DFT results

KRbAgRhF6 [F-43m]
functional: PET-MAD-S 1.6 (machine-learned potential)
Hill-averaged shear modulus G_H: 12.26 GPa
VRH-averaged elastic modulus E: 34.27 GPa
frequency of the highest optical mode at Γ in the computed cell: 514.1 1/cm
Poisson's ratio from the Hill-averaged bulk and shear moduli: 0.397
longitudinal sound speed in the polycrystalline material: 3.956 km/s
S-wave velocity of the polycrystalline material: 1.633 km/s

AgCuGa4 [P4/mmm]
functional: HSE06
ΔE_f: -0.01 eV/atom

Heusler ScCu2In
functional: HSE06
remark: without LO-TO splitting
top zone-centre optical mode: 233 1/cm

Ba3SiO5 [P-43m]
functional: evGW0@r²SCAN
calculated direct gap E_g,dir: 4.664 eV

La2Y3Ta2O12 [C2/m]
functional: r²SCAN
density ρ: 6.748 g/cc
average distance from each atom to its closest neighbor: 2.158 Å
unit cell dimension a: 12.55 Å
b: 5.963 Å
c: 7.537 Å
β (conventional cell): 106.6 deg

BaCaBi2O4I2 [Amm2], (001) plane strained biaxially by +1%
functional: r²SCAN
first-shell Bi bond distance (max.): 2.250 Å
out-of-plane strain normal to (001): -0.990 %

MgCdZn4O6 [P3m1]
functional: mBJ
hole eff. mass (directional harmonic avg.): 1.362 m₀

Zr3VP4 [P3m1]
functional: RPA@r²SCAN
remark: doubtful: it includes the strain energy of another functional's geometry
ΔE_f: -1.27 eV/atom

Ti4Al3 [P6/mmm]
functional: PET-MAD-S 1.6 (machine-learned potential)
Hill-averaged shear modulus G_H: 83.28 GPa
VRH-averaged elastic modulus E: 198.7 GPa
elastic stiffness c11: 218.7 GPa
elastic stiffness c12: 45.28 GPa
elastic stiffness c13: 57.99 GPa
elastic stiffness c33: 209.9 GPa

MnRh2Al3 [P4/mmm]
functional: r²SCAN
unit cell dimension a: 2.924 Å
c: 9.373 Å
density ρ: 7.081 g/cc
average distance from each atom to its closest neighbor: 2.581 Å
shortest Mn–neighbor distance in the first coordination shell: 2.631 Å
first-shell Mn bond distance (max.): 2.631 Å

Rh2PtNiAl4 [R-3m]
functional: r²SCAN
ΔE_f: -0.96 eV/atom

VP2 [C2/m], -1.6% [001] uniaxial strain
functional: PBEsol
density of states within about 0.2 eV of the Fermi energy: 0.147 states/eV per atom
strain energy: 3.532 meV/atom
σ_uniaxial (tensile > 0): -5.446 GPa

MgHg4S4Se [R3m], (0001)-plane biaxial strain: +1.6%, cell clamped out of plane
functional: CHGNet 0.3.0 (machine-learned potential)
remark: without LO-TO splitting
top zone-centre optical mode: 273 1/cm

Al4P2AsSb [Pmm2], 2 GPa
functional: GFN1-xTB (tight binding)
mean atomic volume: 21.6 A^3/atom

RuIr [Pmma]
functional: LDA
mean atomic volume: 13.5 A^3/atom

KIrTe2 [P6_3/mmc]
functional: MACE-MPA-0+D3(BJ) (machine-learned potential)
ΔE_f: -0.49 eV/atom